r²SCAN+U predicts that tetragonal Mg13Ni4TcO18 (space group P4/nmm) (remark: the magnetic order is undecided) has a net magnetic moment of 0.00 μB/atom.